* Zn$_{3}$YMg$_{3}$(0001) (P6$_{3}$/m, No. 176), 6.8 Å thick layer: HSE06 work function 3.79 eV
* VMg$_{4}$O$_{5}$ (I4/m, No. 87): optB88-vdW (remark: not the ground state) calculated electronic band gap 0.66 eV
* AuPtTi(001) (P4/nmm, No. 129), 8.5 Å thick layer: TM (remark: doubtful: it includes the strain energy of another functional's geometry) surface energy 2.11 J m-2
* RuCaBa$_{2}$O$_{6}$(110) (Fm$\bar{3}$m, No. 225), 5.9 Å thick layer: MACE-MPA-0 (machine-learned potential) (remark: not the ground state) surface energy 0.88 J m-2
* Mg$_{2}$CaSrLi$_{2}$Si$_{2}$N$_{6}$ (C2, No. 5): PBEsol ε$_{∞}$ (isotropic average) 4.883, n$_{∞}$ (orientational average) 2.210
* In$_{2}$Sc$_{3}$Mg, (10$\bar{1}$0) slab, approx. thickness: 9 Å, orientation: {211} (parent cubic basis), substitution: Pb for outermost In: r²SCAN work function 3.50 eV
* Fe$_{2}$YGeP (I4mm, No. 107), neutral Fe antisite on the P site ($\mathrm{Fe_{P}}$), 25-atom supercell, referenced to the pure elements: vdW-DF-cx (remark: doubtful: it includes the strain energy of another functional's geometry) ΔE$_{f}$ 3.41 eV
* montebrasite (LiHAlPO5), Pb on the Al site (Pb_{Al}) (site 1 of 2), 1 in 4: PBEsol total spin magnetic moment of the cell 0.997 Bohr magnetons, maximum spin magnetic moment on a single atom 0.213 Bohr magnetons
* TaMoS2Se2 (P2/m), sheet, 1 layer: r2SCAN+SOC density of states within about 0.2 eV of the Fermi energy 0.439 states/eV per atom
* PtS$_{2}$O$_{8}$ (C2/m, No. 12), neutral interstitial Cu ($\mathrm{Cu_{i}}$), 33-atom supercell, referenced to the pure elements: MACE-MPA-0+D3(BJ) (machine-learned potential) ΔE$_{f}$ -0.23 eV
* CoAu2Zn5 (I4/mmm), (100) surface, 7.9 Å film: r²SCAN surface energy 1.20 J m-2
* TaLa$_{2}$NaO$_{6}$ (R3, No. 146), neutral La vacancy defect ($\mathrm{v_{La}}$) (site 1 of 2), 30 atoms/cell: vdW-DF-cx (remark: doubtful: the cell, or its vacuum, may be too small for this result) maximum spin magnetic moment on a single atom 0.946 Bohr magnetons
* Sn$_{6}$CuAu$_{2}$Ni$_{3}$ (P$\bar{3}$1m, No. 162), neutral Ni antisite on the Au site ($\mathrm{Ni_{Au}}$), 36-atom supercell, referenced to the pure elements: r²SCAN ΔE$_{f}$ 0.05 eV
* CaIr2B2, (010) film, about 9 Å thick, with Sr for the outermost Ca: BLYP work function 3.13 eV
* WBa$_{3}$O$_{6}$ (C2/m, No. 12): PBEsol direction-averaged hole mass m$_{h}$ (harmonic mean) 1.786 mₑ, polycrystalline shear modulus in the Voigt-Reuss-Hill approximation 23.75 GPa, E$_{VRH}$ 66.03 GPa, Poisson's ratio (Voigt–Reuss–Hill average) 0.390, polycrystalline longitudinal elastic wave velocity v$_{l}$ 4.361 km s⁻¹
* ZnMoO4 (P2/c), (110) surface, 10.8 Å film: HISS ionization energy 9.89 eV
* Cd2SeTe (P4/nmm): r2SCAN+rVV10 density of states within about 0.4 eV of the Fermi energy 0.269 states/eV per atom
* Ga6N5As (Cm), neutral Ga vacancy (site 5 of 6), 24-atom cell: r²SCAN (remark: doubtful: a label or description may not fit the structure that was computed) average outward breathing displacement of the defect's nearest neighbours 0.092 angstrom
* Mo$_{3}$TiS$_{6}$Te$_{2}$ (P1, No. 1), neutral Mo vacancy defect ($\mathrm{v_{Mo}}$) (site 3 of 3), 24 atoms/cell: LDA (remark: doubtful: the cell, or its vacuum, may be too small for this result) density of states within about 0.4 eV of the Fermi energy 0.574 states/eV per atom
* Co2AgCu (R-3m), (11-20) surface, 6.5 Å film: HSE06 work function 4.09 eV
* Au$_{4}$Si(110) (I$\bar{4}$2m, No. 121), 4.0 Å thick layer: HSEsol (remark: doubtful: it includes the strain energy of another functional's geometry) surface energy 1.01 J m-2
* Al$_{6}$GaBN$_{8}$ (F$\bar{4}$3m, No. 216), neutral Al vacancy defect ($\mathrm{v_{Al}}$), 32 atoms/cell: r²SCAN total spin magnetic moment of the cell 3.001 Bohr magnetons, maximum spin magnetic moment on a single atom 0.552 Bohr magnetons
* Pd$_{4}$PtMg(010) (Cmmm, No. 65), 11.6 Å thick layer: r²SCAN surface energy 1.66 J m-2
* AgBa$_{8}$As$_{5}$ (I$\bar{4}$, No. 82), neutral Ag antisite on the As site ($\mathrm{Ag_{As}}$) (site 2 of 2), 28 atoms/cell: vdW-DF-C09 (remark: doubtful: the moment doesn't fit the electron count, so bands are partly filled on this k-mesh) total spin magnetic moment of the cell 1.669 Bohr magnetons, maximum spin magnetic moment on a single atom 0.167 Bohr magnetons
* WVNb$_{2}$C$_{3}$ (R3m, No. 160): r²SCAN density of states within about 0.2 eV of the Fermi energy 0.312 states/eV per atom
* PbTiBa$_{2}$O$_{6}$ (Fm$\bar{3}$m, No. 225), N-on-O substitution ($\mathrm{N_{O}}$), 1 of 18 replaced: RS-DDH calculated largest gap near E$_{F}$ 0.693 eV, calculated occupied-unoccupied gap 0.000 eV, total spin magnetic moment of the cell 1 Bohr magnetons, maximum spin magnetic moment on a single atom 0.668 Bohr magnetons
* Pt$_{3}$Ru$_{2}$ (R$\bar{3}$m, No. 166), Au-on-Pt substitution ($\mathrm{Au_{Pt}}$) (next to 12 Pt), 1 of 21 replaced: HISS density of states within about 0.4 eV of the Fermi energy 0.754 states/eV per atom
* InZnPt(110) (F$\bar{4}$3m, No. 216), 4.3 Å thick layer: PBEsol work function 4.47 eV
* Al$_{5}$Cu$_{4}$Rh(110) (P4/m, No. 83), 9.3 Å thick layer: r2SCAN+rVV10 density of states within about 0.2 eV of the Fermi energy 0.321 states/eV per atom
* MgLa2Ge2 (P4/mbm), neutral La-on-Mg antisite, 30-atom cell, from the pure elements: r²SCAN ΔE$_{f}$ 0.44 eV
* Zr8Au (I4/mmm), (100) surface, 4.8 Å film: BEEF-vdW calculated electronic band gap 0.00 eV
* AgZnCu$_{7}$Ca$_{3}$ (R$\bar{3}$m, No. 166): PET-OMAD-S (machine-learned potential) elastic stiffness c44 28.60 GPa, max. Γ phonon freq. (computed cell) 236.5 cm-1, Poisson's ratio (Voigt–Reuss–Hill average) 0.327, polycrystalline longitudinal elastic wave velocity v$_{l}$ 4.343 km s⁻¹, isotropic aggregate V$_{S}$ 2.201 km s⁻¹, θ$_{D}$ from the mean sound velocity 290.1 K